First-principles data

formula	space group	case	functional	result	experiment
Dy3Cd8	R-3m, No. 166	-	r²SCAN+rVV10	ratio of the second-greatest to the greatest of the three principal plasma energies 1; share of sunlight that a flat surface absorbs 42 %; transmittance of daylight through a film 10 nm thick 23 %; plasmonic quality −ε1/ε2 at 633 nm 0.00; reflectance at 633 nm 52 %; contrast of the reflectance between polarisations at 633 nm 5 points	-
Y5Co19P12	P-62m, No. 189	-	r2SCAN	largest atomic moment 1.43 μB; magnetisation 0.24 T; size of the spin polarisation at Fermi level 74 %; lead of parallel spins over the best other order 8 meV per magnetic atom	-
SrLa2O4	Pnma, No. 62	-	HSE06	formation energy -3.25 eV/atom	-
AlSiTe3	P-31m, No. 162	-	HSE06+D3	calculated least direct gap 1.69 eV; calculated band gap with spin-orbit coupling 1.27 eV; density 5.39 g/cm³; energy above competing phases -62 meV/atom	-
Gd3AlO	P4/mbm, No. 127	temperature: 300	r2SCAN	share of the heat-carrying phonons' scattering that is by four-phonon collisions at 300 K by the Boltzmann equation in r2SCAN 8.9 %; free path beyond which half of the heat is carried at 300 K by the Boltzmann equation in r2SCAN 24.8 nm	-
RbCuHfSe3	P21/m, No. 11	-	HSE06	formation energy -1.29 eV/atom	-
GaAl4Sb5	Imm2, No. 44	-	Boltzmann equation in r²SCAN+rVV10	share of the lattice thermal conductivity that is tunnelling between modes at 300 K by the Boltzmann equation in r2SCAN 0.46 %; ratio of the lattice thermal conductivity in r2SCAN with dispersion forces at 300 K in the best direction to that in the worst 1.28; lattice thermal conductivity in r2SCAN with dispersion forces at 300 K in the worst direction 32.62 W/(m K); mean width of the phonons, as a share of their frequency, in r2SCAN with dispersion forces at 300 K 0.3 %; mean lattice thermal conductivity at 300 K by the Boltzmann equation in r2SCAN 37.02 W/(m K)	-
Pd3Te8	R-3, No. 148	-	Eliashberg theory (on r²SCAN's linear response, with PBEsol's spin-orbit correction)	Sommerfeld coefficient γ in r2SCAN, with any correction for spin-orbit coupling 20.33 mJ/(mol K²); superconducting temperature by anisotropic Eliashberg theory in r2SCAN, with any correction for spin-orbit coupling 2.3 K; electron-phonon coupling λ 0.65; superconducting temperature by isotropic Eliashberg theory 2.1 K; spread of the superconducting gap over the Fermi surface in r2SCAN, with any correction for spin-orbit coupling 44 %; London penetration depth without defects in r2SCAN, with any correction for spin-orbit coupling 60 nm	-
L12 YPt3	-	-	Ziman's formula (on r²SCAN's electron-phonon coupling, with PBEsol's spin-orbit correction)	rise of the phonon-limited resistivity with temperature at 300 K in r2SCAN, with any correction for spin-orbit coupling 0.347 % per K	-
Mg4AuHg	Pmc21	-	r2SCAN	density 6.94 g/cm³; energy above competing phases 4 meV/atom; cohesive energy 2.16 eV/atom; states at Fermi level 0.27 per eV per atom	-
Ti3GeN	Cmcm, No. 63	-	phonons alone in r²SCAN, at 300 K	mean free path of electrons at 300 K in r2SCAN, with any correction for spin-orbit coupling 5.7 nm; phonon-limited resistivity at 300 K 30.49 μΩ cm	-
Zr3AlC2 MAX phase	-	-	r2SCAN	formation energy -0.85 eV/atom	-
LaSn2	Cmmm, No. 65	-	r2SCAN	formation energy -0.71 eV/atom	-
PtZnGe	F-43m	-	r2SCAN	volume 17.3 Å³/atom	-
K2NiF4-type Ba2RuO4	I4/mmm, No. 139	-	Meep, on r²SCAN	wire-grid extinction ratio at 248 nm 11.2 dB; wire-grid transmittance at 248 nm 67 %	-
chalcopyrite AgInSe2	I-42d, No. 122	temperature: 300	Boltzmann equation in the hybrid HSE06	mean lattice thermal conductivity at 300 K by the Boltzmann equation in HSE06 1.51 W/(m K); lattice thermal conductivity in its worst direction at 300 K by the Boltzmann equation in HSE06 1.49 W/(m K); ratio of the best direction's lattice thermal conductivity to the worst's at 300 K by the Boltzmann equation in HSE06 1.04; mean width of the phonons, as a share of their frequency, at 300 K by the Boltzmann equation in HSE06 5.57 %; share of the lattice thermal conductivity that is tunnelling between modes at 300 K by the Boltzmann equation in HSE06 6.88 %	thermal conductivity 3 W/(m K) (298 K)